DFT results

NaNbSe2 (space group No. 194), +2.4% equibiaxial strain in (0001), other strain components zero / PBEsol / average nearest-neighbor distance: 2.714 Å / distance from niobium to the closest atom in its first coordination shell: 2.632 Å / maximum first-shell bond length around niobium: 2.632 Å